SCAN run on Zr2Mo5CrN8 in P2/m, #10 finished: mean density of states in a window of roughly ±0.4 eV centred on EF = 0.446 states/eV per atom